| crystal | symmetry | theory | remark | result |
|---|---|---|---|---|
| monoclinic AlInBAs₃ | Pm | PET-OMat-S (machine-learned potential) | - | modulus of rigidity (Hill average) 38.05 GPa; Young's modulus (Voigt–Reuss–Hill average) 96.19 GPa; ν (Hill average) 0.264; empirical-model Hv 5.745 GPa; longitudinal acoustic velocity (polycrystalline average) 4.978 km/s; transverse wave speed cT in a polycrystalline solid 2.819 km/s |
| monoclinic SnHgCu₂SeS₃ | Cm | MACE-MPA-0 (machine-learned potential) | - | modulus of rigidity (Hill average) 19.36 GPa; Young's modulus (Voigt–Reuss–Hill average) 52.08 GPa; Γ-point frequency of the computational cell's topmost phonon branch 300.3 cm⁻¹; mixing energy relative to Cu₂HgSnSe₄ and Cu₂HgSnS₄ in the I-42m structure 0.551 meV/atom; ν (Hill average) 0.345; longitudinal acoustic velocity (polycrystalline average) 3.805 km/s |
| tetragonal Ru₅WSi₄ | P4/mmm | GGA-PBEsol | - | modulus of rigidity (Hill average) 124.0 GPa; Young's modulus (Voigt–Reuss–Hill average) 325.7 GPa; elastic stiffness coefficient c11 544.8 GPa; elastic stiffness coefficient c12 146.8 GPa; elastic stiffness coefficient c13 185.0 GPa; elastic stiffness coefficient c33 489.7 GPa |
| orthorhombic Cd₄SSe₂Te | Amm2 | r²SCAN | - | modulus of rigidity (Hill average) 15.49 GPa; Young's modulus (Voigt–Reuss–Hill average) 42.14 GPa; ν (Hill average) 0.360; longitudinal acoustic velocity (polycrystalline average) 3.615 km/s; transverse wave speed cT in a polycrystalline solid 1.688 km/s; θD^el 183.6 K |
| hexagonal PdNi₃Co₁₂ | P-6m2 | PET-OMat-S (machine-learned potential) | - | modulus of rigidity (Hill average) 90.48 GPa; Young's modulus (Voigt–Reuss–Hill average) 230.5 GPa; elastic stiffness coefficient c11 304.4 GPa; elastic stiffness coefficient c12 117.6 GPa; elastic stiffness coefficient c13 86.75 GPa; elastic stiffness coefficient c33 336.3 GPa |
| rhombohedral Ga₆InP₇ | R3 | MACE-MPA-0 (machine-learned potential) | - | modulus of rigidity (Hill average) 40.83 GPa; Young's modulus (Voigt–Reuss–Hill average) 104.4 GPa; elastic stiffness coefficient c11 137.5 GPa; elastic stiffness coefficient c12 51.73 GPa; elastic stiffness coefficient c13 46.11 GPa; elastic stiffness coefficient c33 144.1 GPa |
| tetragonal AlCuNi | I4mm | MACE-MPA-0 (machine-learned potential) | - | modulus of rigidity (Hill average) 37.66 GPa; Young's modulus (Voigt–Reuss–Hill average) 104.0 GPa; elastic stiffness coefficient c11 149.3 GPa; elastic stiffness coefficient c12 147.2 GPa; elastic stiffness coefficient c13 129.0 GPa; elastic stiffness coefficient c33 203.2 GPa |
| tetragonal Ni₈Zr | I4/mmm | EAM (force field) | - | modulus of rigidity (Hill average) 71.15 GPa; Young's modulus (Voigt–Reuss–Hill average) 187.1 GPa; elastic stiffness coefficient c11 278.3 GPa; elastic stiffness coefficient c12 82.51 GPa; elastic stiffness coefficient c13 140.7 GPa; elastic stiffness coefficient c33 230.5 GPa |
| orthorhombic GaAl₂Fe₉ | Immm | PET-OMat-S (machine-learned potential) | - | modulus of rigidity (Hill average) 45.28 GPa; Young's modulus (Voigt–Reuss–Hill average) 121.0 GPa; Γ-point frequency of the computational cell's topmost phonon branch 362.8 cm⁻¹; mixing energy relative to Fe₃Ga and Fe₃Al in the Fm-3m structure -1.020 meV/atom; ν (Hill average) 0.336; longitudinal acoustic velocity (polycrystalline average) 4.989 km/s |
| Nb2AlW12 | I4/m | SevenNet-l3i5 (machine-learned potential) | - | modulus of rigidity (Hill average) 76.56 GPa; Young's modulus (Voigt–Reuss–Hill average) 210.7 GPa; elastic stiffness coefficient c11 387.8 GPa; elastic stiffness coefficient c12 226.7 GPa; elastic stiffness coefficient c13 235.8 GPa; elastic stiffness coefficient c33 377.2 GPa |
| tetragonal In₄CuMn₃ | I4/mmm | SevenNet-0 (machine-learned potential) | not the ground state | modulus of rigidity (Hill average) 22.12 GPa; Young's modulus (Voigt–Reuss–Hill average) 60.34 GPa; Γ-point frequency of the computational cell's topmost phonon branch 199.6 cm⁻¹; mixing energy relative to MnIn and CuIn in the P4/mmm structure 13.26 meV/atom; ν (Hill average) 0.364; longitudinal acoustic velocity (polycrystalline average) 3.592 km/s |
| Al5As4Sb | Imm2 | MACE-MPA-0 (machine-learned potential) | - | modulus of rigidity (Hill average) 32.36 GPa; Young's modulus (Voigt–Reuss–Hill average) 84.79 GPa; ν (Hill average) 0.310; empirical-model Hv 4.887 GPa; longitudinal acoustic velocity (polycrystalline average) 5.572 km/s; transverse wave speed cT in a polycrystalline solid 2.925 km/s |
| trigonal Cu₅NiRu₂ | P3m1 | PET-OMat-S (machine-learned potential) | - | modulus of rigidity (Hill average) 69.55 GPa; Young's modulus (Voigt–Reuss–Hill average) 184.3 GPa; elastic stiffness coefficient c11 293.6 GPa; elastic stiffness coefficient c12 144.7 GPa; elastic stiffness coefficient c13 105.2 GPa; elastic stiffness coefficient c33 285.2 GPa |
| BaCaAs2 | P-6m2 | HSE | - | modulus of rigidity (Hill average) 25.52 GPa; Young's modulus (Voigt–Reuss–Hill average) 63.58 GPa; elastic stiffness coefficient c11 75.94 GPa; elastic stiffness coefficient c12 31.40 GPa; elastic stiffness coefficient c13 20.55 GPa; elastic stiffness coefficient c33 78.31 GPa |
| rhombohedral LiK₅As₂ | R-3m | r²SCAN | - | modulus of rigidity (Hill average) 6.64 GPa; Young's modulus (Voigt–Reuss–Hill average) 17.54 GPa; elastic stiffness coefficient c11 33.39 GPa; elastic stiffness coefficient c12 14.37 GPa; elastic stiffness coefficient c13 3.38 GPa; elastic stiffness coefficient c33 38.53 GPa |
| monoclinic LaCN₂Cl | P2₁/m | r²SCAN | - | modulus of rigidity (Hill average) 38.85 GPa; Young's modulus (Voigt–Reuss–Hill average) 100.8 GPa; ν (Hill average) 0.298; longitudinal acoustic velocity (polycrystalline average) 5.509 km/s; transverse wave speed cT in a polycrystalline solid 2.957 km/s; θD^el 389.9 K |
| monoclinic AlB₃PSbAs₂ | Cm | PET-MAD-S 1.6 (machine-learned potential) | - | modulus of rigidity (Hill average) 73.28 GPa; Young's modulus (Voigt–Reuss–Hill average) 177.6 GPa; Γ-point frequency of the computational cell's topmost phonon branch 661.2 cm⁻¹; mixing energy relative to AlB₃PAs₃ and AlB₃PSb₃ in the Pm structure -8.246 meV/atom; ν (Hill average) 0.211; empirical-model Hv 11.06 GPa |
| monoclinic PtPdCs₄Te₄ | C2/m | PET-OMAD-S (machine-learned potential) | - | modulus of rigidity (Hill average) 7.45 GPa; Young's modulus (Voigt–Reuss–Hill average) 20.08 GPa; Γ-point frequency of the computational cell's topmost phonon branch 196.4 cm⁻¹; mixing energy relative to Cs₂PdTe₂ and Cs₂PtTe₂ in the Immm structure -0.128 meV/atom; ν (Hill average) 0.348; longitudinal acoustic velocity (polycrystalline average) 2.304 km/s |
| tetragonal Li₄RbK₃Te₄ | I4mm | PET-OMat-S (machine-learned potential) | - | modulus of rigidity (Hill average) 11.87 GPa; Young's modulus (Voigt–Reuss–Hill average) 29.49 GPa; Γ-point frequency of the computational cell's topmost phonon branch 317.5 cm⁻¹; mixing energy relative to RbLiTe and KLiTe in the P4/nmm structure 2.158 meV/atom; ν (Hill average) 0.242; longitudinal acoustic velocity (polycrystalline average) 3.253 km/s |
| tetragonal Mo₄W₅Nb | P4/mmm | MACE-MPA-0 (machine-learned potential) | - | modulus of rigidity (Hill average) 130.0 GPa; Young's modulus (Voigt–Reuss–Hill average) 345.0 GPa; elastic stiffness coefficient c11 560.2 GPa; elastic stiffness coefficient c12 220.2 GPa; elastic stiffness coefficient c13 221.3 GPa; elastic stiffness coefficient c33 553.9 GPa |
| hexagonal SnNi₂ | P6₃/mmc | MACE-MPA-0 (machine-learned potential) | - | modulus of rigidity (Hill average) 33.62 GPa; Young's modulus (Voigt–Reuss–Hill average) 93.88 GPa; elastic stiffness coefficient c11 224.1 GPa; elastic stiffness coefficient c12 180.3 GPa; elastic stiffness coefficient c13 68.84 GPa; elastic stiffness coefficient c33 276.2 GPa |
| monoclinic Cs₄AsP₅ | Cm | PET-OMat-S (machine-learned potential) | - | modulus of rigidity (Hill average) 7.44 GPa; Young's modulus (Voigt–Reuss–Hill average) 18.78 GPa; Γ-point frequency of the computational cell's topmost phonon branch 486.7 cm⁻¹; ν (Hill average) 0.262; longitudinal acoustic velocity (polycrystalline average) 2.651 km/s; transverse wave speed cT in a polycrystalline solid 1.504 km/s |
| SrPdMnGe2 | I-4m2 | PET-OMat-S (machine-learned potential) | - | modulus of rigidity (Hill average) 45.13 GPa; Young's modulus (Voigt–Reuss–Hill average) 114.5 GPa; elastic stiffness coefficient c11 152.1 GPa; elastic stiffness coefficient c12 33.39 GPa; elastic stiffness coefficient c13 61.96 GPa; elastic stiffness coefficient c33 122.0 GPa |
| Mg2FeGa3 | P63/mmc | MACE-MPA-0 (machine-learned potential) | - | modulus of rigidity (Hill average) 38.35 GPa; Young's modulus (Voigt–Reuss–Hill average) 96.05 GPa; elastic stiffness coefficient c11 104.4 GPa; elastic stiffness coefficient c12 42.21 GPa; elastic stiffness coefficient c13 37.22 GPa; elastic stiffness coefficient c33 143.2 GPa |